Within HISS+SOC, F6GeLiRb (11-20) [P312] (film thickness 7.8 Å) (remark: doubtful: it includes the strain energy of another functional's geometry) is found to have an E_surf of 0.62 J/m2.

A neutral Ga vacancy (site 1 of 2) in Mg3Ga2GeO8 [Cm] (28-atom cell, from the pure elements) was studied in GGA-PBEsol, where its E_form equals 8.86 eV.

Ag2Al4Ga (11-20) [R-3m] (film thickness 6.0 Å) was studied in MS-PBEl, where its work function Φ equals 4.24 eV.

The (010) surface of LiCNS [Pnma] (7.3 Å film) was studied in r²SCAN, where its E_surf equals 0.13 J/m2.

Within GGA-PBEsol, the (10-10) surface of Ca3RhGa3Ge2 [P-62m] (17.8 Å film) is found to have an E_surf of 1.01 J/m2.

A (100) film of CaMn2NP (about 7 Å thick (on the ordered crystal's own axes), with Zn for the outermost Mn) was studied in PBEsol+DMFT, where its theoretical band gap equals 0.00 eV.

Within GGA-PBEsol, double perovskite Ca2CrO6Sb (remark: doubtful) is found to have an electron effective mass m* of 2.19 m0.

CuPt5W4 (101) [P4/mmm] (film thickness 10.8 Å) was studied in GGA-PBEsol, where its theoretical band gap equals 0.00 eV.

Within GGA-PBEsol, CuMg7Pb4 [Fd-3m] (far configuration) is found to have a shortest Cu–Cu distance of 5.839 Å.

Ta substituting for V in VIr6Rh [P4/mmm] (1 in 4) was studied in GGA-PBEsol, where its density of states within about 0.4 eV of the Fermi energy equals 0.921 states/eV per atom.

A neutral ruthenium antisite on the copper site (site 3 of 3) in Cu3RuZn4 [P4/mmm] (32-atom simulation cell, with respect to the elemental phases) was studied in AM05 (remark: doubtful: it includes the strain energy of another functional's geometry), where its E_form equals 0.65 eV.

A neutral magnesium antisite on the cobalt site in CoMg2Zn3 [R-3m] (24-atom simulation cell, with respect to the elemental phases) was studied in GGA-PBEsol (remark: doubtful), where its E_form equals 0.81 eV.

Within GGA-PBEsol, La2PtN2 [Fmmm] is found to have an elastic-constant Debye temperature T_D of 317.8 K.

AuO6Sc3 [P-1] was studied in MACE-MPA-0 (machine-learned potential), where its bulk modulus B_0 equals 136 GPa.

Within DFT-LDA, FeMoV2 (110) [Fm-3m] (film thickness 6.2 Å) is found to have a theoretical band gap of 0.00 eV.

anti-B-sesquioxide-type Mg3N2 (001) [C2/m] (film thickness 10.6 Å) was studied in r²SCAN+rVV10, where its work function Φ equals 3.64 eV.